Calculations on the As_O defect in rutile GeO2 in P42/mnm (in the growth that favours it most, with chemical potentials relative to the elements of -0.07 eV for As and -2.7 eV for O) with r2SCAN with HSE06 band edges (remark: an unsure finite-size correction; not checked against measurements) yield a formation energy with Fermi level at valence band top (charge +4) of -2.59 eV.